Calculated properties

Calculations on the surface reaction SiBr2I2(a) → SiBrI2(a) + Br(a) on the Si termination of hexagonal MoSi2(10-11) with harmonic transition-state theory on RPBE//rev-vdW-DF2 (remark: the surface itself rearranges) yield a log10 of the backward rate constant in s⁻¹ (300 °C, per site at unit coverages) of 0.6 and a log10 of the reaction probability per collision from the gas (300 °C) of -14.6. Calculations on the formation of CH2NCH2* and H* from CH3NCH2* on the Mo/N-terminated β-Mo2N(001) slab with harmonic transition-state theory on RPBE//rev-vdW-DF2 (remark: the program warned about an electronic state) yield a log10 of the backward rate constant in s⁻¹ (300 °C, per site at unit coverages) of 6.3. With harmonic transition-state theory on RPBE//rev-vdW-DF2, we obtain for Ti(CH3)Cl3_ad → Ti(CH3)Cl2_ad + Cl_ad on TiSi2(021) (C49 phase, Si termination, axes b > c > a) (remark: the surface itself rearranges; DFT didn't follow the whole path) a log10 of the backward rate constant in s⁻¹ (300 °C, per site at unit coverages) of 7.9. Calculations on RuOF(ads) → RuO(ads) + F(ads) on Ru(0001) at a Zn precoverage of 13.8 nm⁻² (lateral cell area: 1.02 nm²) with harmonic transition-state theory on RPBE//rev-vdW-DF2 (remark: the surface itself rearranges) yield a log10 of the backward rate constant in s⁻¹ (300 °C, per site at unit coverages) of 6.8.